Calculated properties

compound, space group, system, functional, theoretical bandgap energy [eV]
trigonal NaAlSe₂, "P-3m1, no. 164", -, mTASK, 3.68
ZnSbAs, P3m1, "-4.5% biaxial strain in the (0001) plane, other dimensions held", LAK, 0.00